With r2SCAN+rVV10, we obtain for Ba2NiRhBi4 in Amm2 a second-order elastic constant C44 of 25.8 GPa, a second-order elastic constant C55 of 22.1 GPa and a second-order elastic constant C66 of 25.3 GPa. Calculations on SrCu4In2 in I4/mcm with DFT-r2SCAN yield an average Bader charge of Sr of 1.35 e, an average Bader charge of Cu of -0.33 e and an average Bader charge of In of -0.02 e.